With DFT (PBEsol), we obtain for the orthorhombic FeCo3Ge (010) surface (Cmcm) (film thickness 14.1 Å) a mean nearest-neighbour distance of 2.371 Å, a vertical distance between the film's topmost and bottommost nuclei of 12.49 Å and a shortest interatomic distance of 2.325 Å.